DFT results

[B3LYP-D4/C-PCM with no outer waters] aqueous [Sn(OH)4(H2O)2], distorted octahedral, singlet: shortest distance from Sn to a coordinated hydroxide oxygen = 2.021 Å, longest Sn–OH bond length = 2.033 Å, distance from Sn to the nearest coordinated water oxygen = 2.294 Å, d_max(Sn–OH2) = 2.310 Å